Calculated properties

[PBE] Ni₂HfSi₂ (100) surface (space group I4/mmm), film thickness 3.7 Å: vacuum work function = 4.24 eV
[PBEsol] FeCoNi2 (space group P4mm), (110) surface, 3.5 Å film: vacuum work function = 4.78 eV
[MACE-MPA-0+D3(BJ) (machine-learned potential)] normal spinel SnMg₂O₄, neutral H at an interstitial site (Hᵢ), 28-atom supercell, referenced to the pure elements: defect formation enthalpy ΔHf = -0.15 eV
[PBEsol] TiBaO₃ (space group Pm), neutral vacancy on the Ti sublattice (V_Ti), 30-atom supercell: total magnetization of the cell = 3.998 μ_B, largest atomic spin magnetic moment = 0.377 μ_B
[r²SCAN+D3(BJ)] GaIn₂SeS₃ (space group P3m1), Sb-for-In substitution (Sb_In) (6-fold site), 1 of 8 replaced: ΔE_sub = 1.59 eV
[revPBE] Fe₂BaPAs (100) surface (space group I4mm), film thickness 3.8 Å (remark: doubtful): electron affinity = 4.15 eV
[r2SCAN] Ni₂IrCoSi₈ (space group R3̄m): C33 = 324.7 GPa, C44 = 66.66 GPa, frequency of the highest optical mode at Γ in the computed cell = 410.0 cm⁻¹, Voigt-Reuss-Hill Poisson ratio ν_VRH = 0.321, isotropic aggregate VP = 6.684 km/s, polycrystalline transverse sound velocity = 3.434 km/s
[r²SCAN+SOC] Bi2Pd (space group I4/mmm), under -1.2% of biaxial strain in the (001) plane: average DOS within approximately ±0.4 eV of the Fermi level = 0.411 states/eV per atom
[r2SCAN] AlCo₄Ti (space group F4̄3m), neutral Co-on-Al antisite (Co_Al), 24-atom supercell: average outward displacement of the defect's nearest neighbors = -0.024 Å, maximum change in position of a host atom = 0.097 Å
[PBE] MoW₂Si₆ (100) surface (space group C2/m), film thickness 11.8 Å: vacuum work function = 4.75 eV
[PBEsol] Ni₃Fe₂, (100) surface slab, slab thickness ca. 7 Å, Miller indices {211} in the underlying cubic lattice, Pd substitution at the outermost Fe positions: magnetic moment per atom = 1.00 Bohr magnetons per atom
[r²SCAN+rVV10] NiTh (space group Pnma): average DOS within approximately ±0.4 eV of the Fermi level = 0.849 states/eV per atom